{"formula": "TiVO4", "sg": "P21", "case": "bands: r2scan, kelvin: 600", "xc": "r²SCAN+DMFT on the frontier bands at 600 K, paramagnetic", "persistent local magnetic moment (frontier-band DMFT) [μ_B]": 1}